Simulation summary

Formula & Space group & Functional & Result \\
\hline
CdZnRu2Cr & Pmmn & BEEF-vdW & computed energy gap 0.0 eV \\
Pb7Bi2 & P-31m & DFT (r2SCAN) & electronic density of states near the Fermi level (within about 0.2 eV) 0.579 states/eV per atom \\